First-principles data

pseudomorphic Ti on Pd(110) / r2SCAN+rVV10 / film strain from lattice misfit, fcc (110) at the same volume per atom as the unstrained state (positive for tension): -5.0 %
pseudomorphic Os film on Ir(110) / r2SCAN+rVV10 / film strain from lattice misfit, fcc (110) at the same volume per atom as the unstrained state (positive for tension): 0.4 %
pseudomorphic Au film on Pt(111) / r2SCAN+rVV10 / lattice mismatch strain with respect to the film's own fcc (111) (positive for a film in tension): -4.3 %
pseudomorphic Al film on Ir(110) / r2SCAN+rVV10 / lattice mismatch strain with respect to the film's own fcc (110) (positive for a film in tension): -3.9 %